diamond (C), Hg_C, charge -1, spin 1/2, about C3v symmetry
functional: DD-PBE0 on HSE06 geometries
integrated spin density summed over all C sites: 0.84 electrons
integrated spin density summed over all Hg sites: 0.16 electrons